Simulation summary

unimolecular gas-phase decomposition of W(PF3)4 to W(PF3)3 + PF3 by B2GP-PLYP-D3(BJ)//ωB97X-D3(BJ) (remark: not checked against measurements) → 0 K bond dissociation energy 1.95 eV
hydroxylated α-cristobalite SiO2(101) (single silanols, 4.9 OH/nm²), N atom (in C8H19HfN2; bonded to 2 C and Hf) of the adsorbed product of the step O-Hf(NEt2)3* → O-Hf(NEt2)(NEtCHMe)* + HNEt2 (earlier: Hf(NEt2)4 binds at O-H and loses NEt2 as HNEt2), coverage 0.61 per nm² by r²SCAN ΔSCF on r²SCAN+rVV10 geometries (remark: not checked against measurements; the product may have lower forms) → N 1s BE shift from N bonded to 2 C and Hf in gas-phase TDEAH precursor -0.21 eV, initial-state part of the N 1s shift (relative to N bonded to 2 C and Hf in gaseous Hf(NEt2)4) 0.25 eV
GaN, phosphorus atom occupying a nitrogen lattice site paired with a beryllium atom occupying a gallium lattice site, charge 0, Cs symmetry, local vibrational mode: the 3rd highest of 6, mostly of atoms other than the defect's Be, in a phonon gap by r²SCAN → fractional contribution to the mode kinetic energy from a P neighbour 2.22 Å away from the Be of the defect 0.55, modal KE fraction (nearby Ga, higher value of 2) 0.10, fraction of the mode's kinetic energy on one N atom 1.74 Å from the defect Be atom 0.08, mode kinetic energy fraction on the smaller contributor of 2 nearby Ga atoms 0.07, fraction of the mode's kinetic energy on one N atom 1.73 Å from the defect Be atom 0.05, fraction of the mode's kinetic energy localized on the defect's Be atom 0.05
loss of one H⁺ and 2 H2O from [Zn(C3H4N2)2(H2O)4]²⁺ to give [Zn(C3H4N2)2(OH)(H2O)]⁺ in aqueous solution, ligand, in any protonation state: imidazole by ωB97M-V/SMD//B3LYP-D4 with no outer waters and a literature proton hydration energy (remark: this method missed its lab check; the method's mean absolute error on like measurements is 4.1 log units) → acid dissociation constant (pKa) at 25 °C 4.0, standard Gibbs energy of reaction (ΔrG°) at 25 °C 22.8 kJ/mol
bixbyite Y2O3, hydrogen interstitial defect paired with a silicon atom occupying an yttrium lattice site, charge 0, on the Y site with 6 O at 2.28 Å, atom: O with 3 Y at 2.12 to 2.20 Å, 2.5 Å from the defect by HSE06 ΔSCF on r²SCAN geometries (remark: such values missed their lab check) → O 1s core-level shift (CLS) referenced to the ideal bulk crystal -0.69 eV
initially bare Au(111), after adsorbing 6.9 F per nm², removal of one surface atom as Au(g), 0.87 nm² cell by rev-vdW-DF2//r²SCAN+rVV10 (remark: not checked against measurements; a rebuilt layer, which a real surface needn't reach; an upper bound) → energy of removal at the most favourable site found, using surface ligands where any are needed 3.56 eV
bare Rh(111), ordered monolayer of the alkyne C10H18 (R-C≡CH → RCC* + ½ H2, R = octyl), 5.36 molecules per nm², 1 per cell by rev-vdW-DF2 (remark: this kind of calculation missed its lab check; such changes were mostly too negative) → coating-induced work function change -1.57 eV
4H-SiC, silicon monovacancy paired with a vanadium atom occupying a silicon lattice site, 4H polytype, charge -2, spin 1/2, on the hexagonal site of Si and the quasi-cubic site of Si, about C1 symmetry, nucleus: Si with 4 C at 1.83 to 1.91 Å, 1.83 Å from the atom with the most spin, the lower in isotropic coupling's size of 2 such by PBEsol on HSE06 geometries (remark: the ground state is unsure) → site spin magnetisation (Voronoi-cell integration) 0.008 electrons
ligand-exchange pathway from Ta(CH3O)5 + AlCl3 to Ta(CH3O)4Cl + Al(CH3O)Cl2 in the gas phase by ωB97M-V//ωB97X-D3(BJ) (remark: not checked against measurements) → ΔHr(T = 298 K) -14.5 kJ/mol, ΔG_rxn (100 °C, 1 bar) -17.6 kJ/mol, ΔG_rxn (200 °C, 1 bar) -18.2 kJ/mol, ΔG_rxn (300 °C, 1 bar) -18.8 kJ/mol, ΔG_rxn (400 °C, 1 bar) -19.4 kJ/mol
zircon-type HfSiO4, titanium atom occupying a hafnium lattice site paired with silicon on the hafnium site, charge +1, spin 1/2, about C1 symmetry, nucleus: Ti with 7 O at 1.88 to 2.17 Å, part of the defect, 5.41 Å from the atom with the most spin by HSE06 (remark: not checked against measurements) → nuclear quadrupole coupling constant CQ of ⁴⁷Ti 21.5 MHz, EFG asymmetry parameter η 0.18
non-crystalline In-Zn oxide of metal composition In:Zn = 5:1, metal atom (of those within 4 Å) whose 1s level changes most at an O vacancy (charge +2) by r²SCAN ΔSCF (remark: not checked against measurements; a learned potential made the glass; without the cell's charged background, about 0.2 eV higher per unit of positive charge; some sites aren't minima in HSE06; some sites include a lasting rearrangement of the glass) → In 3d binding energy minus its mean value in the defect-free film (averaged over 28 In sites) 0.31 eV, ΔEB(In 3d) relative to the In average in the defect-free film (minimum of 28 In sites) -0.13 eV, shift in In 3d core-electron binding energy (ΔCEBE) from the In average of the film without defects, maximum of 28 indium sites 0.75 eV, mean In 3d binding energy of the 6 sites bound to 4 O minus that of all In atoms in the defect-free film 0.57 eV, mean In 3d binding energy of the 18 sites bound to 5 O minus that of all In atoms in the defect-free film 0.27 eV, mean In 3d binding energy of the 4 sites bound to 6 O minus that of all In atoms in the defect-free film 0.11 eV
rutile TiO2 in P42/mnm, Co on Ti's site, net spin 2 μB at charge +1 and 1 μB at charge 0 by DD-r²SCAN (remark: one charge is never the lowest (negative U); the same atoms are lower as another defect; depends on the cell's size; the host itself traps this carrier about as well) → trap level Et − Ev (+1/0) 0.50 eV, trap depth Ec − Et (+1/0) 2.98 eV
reaction H2* → 2 H* on Si-terminated IrSi(011) (axes b < a < c) precovered with 12.7 H per nm², 1.57 nm² cell by harmonic transition-state theory on r²SCAN+rVV10//rev-vdW-DF2 (remark: the same calculation in rev-vdW-DF2 missed its lab check on clean surfaces' barriers; DFT didn't follow the whole path) → decadic logarithm of the forward rate coefficient in s⁻¹ at 200 °C 10.0, decadic logarithm of the forward rate coefficient in s⁻¹ at 300 °C 10.2, decadic logarithm of the forward rate coefficient in s⁻¹ at 400 °C 10.3, log₁₀(k_−1/s⁻¹), reverse step, per site with θ = 1 for each reacting adsorbate, T = 300 °C 8.1, log10 of the reactive sticking probability at 300 °C, assuming no blocking by the layer -1.3
Si-H bond breaking by aqueous OH⁻ etchant on silicon (SiH(SiH3)(OH)-H cluster model), 3 further explicit waters, etchant at 1 mol/L, associative path by DLPNO-CCSD(T)/CBS//B3LYP-D4 plus ωB97M-V/SMD solvation (remark: this method missed its lab check; in ωB97M-V/SMD it lies below a neighboring minimum, so is no barrier from that side) → G_rel of the 3rd TS (H transfer, T = 25 °C, zero at separated reactants) 19.5 kJ/mol
InAlP2 (P-4m2) with Si on 3.12% of the Al sites (3.4×10²⁰ cm⁻³), ordered alloy, periodic array of neutral dopants, at the undoped r2SCAN lattice, no spin-orbit coupling by r²SCAN (remark: the same calculation in HSE06 missed its lab check; the sampled k-points may miss some valleys) → optical mass of the pristine host at the same free-electron density with compensating jellium 0.427 m₀, unscreened ωp of the jellium-compensated pristine host at equal electron concentration 1.05 eV
InAlP2 in P-4m2, lead atom occupying an aluminum lattice site by r²SCAN → Q_Bader(Pb), q = +1 0.78 e, Q_Bader(Pb), q = 0 0.73 e, Q_Bader(Pb), q = -1 0.69 e